Calculations on F ligand detachment on Al-terminated Al$_{3}$Ti(110) (Al(CH$_{3}$CH(CH$_{2}$)CH$_{3}$)F → Al(CH$_{3}$CH(CH$_{2}$)CH$_{3}$) + F, all species adsorbed) with rev-vdW-DF2 yield an Al-F separation at the saddle point for the dissociating bond of 2.72 Å, a magnitude of the TS imaginary frequency with the slab atoms held fixed of 84 cm-1, a net Bader charge of the adsorbate at the transition state of -0.98 e and a ZPE correction to E$_{a}$,fwd of -0.01 eV.
Calculations on F atom transfer from adsorbed Al(CH$_{3}$)$_{2}$ClF to the Al-terminated RuAl(100) surface, leaving Al(CH$_{3}$)$_{2}$Cl* with rev-vdW-DF2 yield an Al-F separation at the saddle point for the dissociating bond of 3.17 Å, a magnitude of the TS imaginary frequency with the slab atoms held fixed of 81 cm-1, a net Bader charge of the adsorbate at the transition state of -1.27 e and a ZPE correction to E$_{a}$,fwd of -0.01 eV.
With rev-vdW-DF2, we obtain for the decomposition Al(CH$_{3}$)F$_{2}$* → Al(CH$_{3}$)F* + F* over Al-terminated γ-TiAl(110) an Al-F separation at the saddle point for the dissociating bond of 3.16 Å, a magnitude of the TS imaginary frequency with the slab atoms held fixed of 113 cm-1, a net Bader charge of the adsorbate at the transition state of -1.46 e and a ZPE correction to E$_{a}$,fwd of -0.02 eV.
With rev-vdW-DF2, we obtain for the elementary step Al(CH$_{3}$)F* + * → Al(CH$_{3}$)* + F* on Mo(110) an Al-F separation at the saddle point for the dissociating bond of 2.33 Å, a magnitude of the TS imaginary frequency with the slab atoms held fixed of 150 cm-1, a net Bader charge of the adsorbate at the transition state of -0.21 e and a ZPE correction to E$_{a}$,fwd of -0.02 eV.
With rev-vdW-DF2, we obtain for the reaction AlF3* → AlF2* + F* on Al-terminated Al3Ta(110) an Al-F separation at the saddle point for the dissociating bond of 2.55 Å, a magnitude of the TS imaginary frequency with the slab atoms held fixed of 122 cm-1, a net Bader charge of the adsorbate at the transition state of -1.28 e and a ZPE correction to E$_{a}$,fwd of -0.03 eV.
With rev-vdW-DF2, we obtain for the reaction AlF2I* → AlFI* + F* on Al/Co-terminated CoAl(110) an Al-F separation at the saddle point for the dissociating bond of 2.63 Å, a magnitude of the TS imaginary frequency with the slab atoms held fixed of 136 cm-1, a net Bader charge of the adsorbate at the transition state of -0.54 e and a ZPE correction to E$_{a}$,fwd of -0.02 eV.
With rev-vdW-DF2, we obtain for AlF$_{2}$* → AlF* + F* on Al/Ir-terminated IrAl(110) an Al-F separation at the saddle point for the dissociating bond of 2.46 Å, a magnitude of the TS imaginary frequency with the slab atoms held fixed of 144 cm-1, a net Bader charge of the adsorbate at the transition state of 0.25 e and a ZPE correction to E$_{a}$,fwd of -0.03 eV.
With rev-vdW-DF2, we obtain for the dissociation step Al(CH$_{3}$CH(CH$_{2}$)CH$_{3}$)F_ads → Al(CH$_{3}$CH(CH$_{2}$)CH$_{3}$)_ads + F_ads at the Al/Ni-terminated (110) face of NiAl an Al-F separation at the saddle point for the dissociating bond of 2.75 Å, a magnitude of the TS imaginary frequency with the slab atoms held fixed of 74 cm-1, a net Bader charge of the adsorbate at the transition state of 0.02 e and a ZPE correction to E$_{a}$,fwd of -0.02 eV.
With rev-vdW-DF2, we obtain for Al–F bond scission of AlF* to Al* + F* over W(110) an Al-F separation at the saddle point for the dissociating bond of 2.63 Å, a magnitude of the TS imaginary frequency with the slab atoms held fixed of 102 cm-1, a net Bader charge of the adsorbate at the transition state of 0.09 e and a ZPE correction to E$_{a}$,fwd of -0.02 eV.
With rev-vdW-DF2, we obtain for the elementary step AlF$_{2}$* + * → AlF* + F* on Rh(111) an Al-F separation at the saddle point for the dissociating bond of 3.57 Å, a magnitude of the TS imaginary frequency with the slab atoms held fixed of 70 cm-1, a net Bader charge of the adsorbate at the transition state of 0.55 e and a ZPE correction to E$_{a}$,fwd of -0.02 eV.
Calculations on the elementary step AlH$_{2}$F* + * → AlH$_{2}$* + F* on Ru(0001) with rev-vdW-DF2 yield an Al-F separation at the saddle point for the dissociating bond of 2.76 Å, a magnitude of the TS imaginary frequency with the slab atoms held fixed of 91 cm-1, a net Bader charge of the adsorbate at the transition state of 0.11 e and a ZPE correction to E$_{a}$,fwd of -0.04 eV.
With rev-vdW-DF2, we obtain for the reaction Al(C2H5)2F* → Al(C2H5)2* + F* on Al/Rh-terminated RhAl(110) an Al-F separation at the saddle point for the dissociating bond of 3.09 Å, a magnitude of the TS imaginary frequency with the slab atoms held fixed of 55 cm-1, a net Bader charge of the adsorbate at the transition state of -0.28 e and a ZPE correction to E$_{a}$,fwd of -0.05 eV.